Simulation summary

Task: estimate the HSE result for C40 CrSi2 (P6_222) (+2% uniaxial strain parallel to [0001]).
Answer: calculated direct gap Eg,dir 1.665 eV
Experimentally, unstrained CrSi2 (P6222) has a smallest direct gap of 0.67 eV (optical absorption).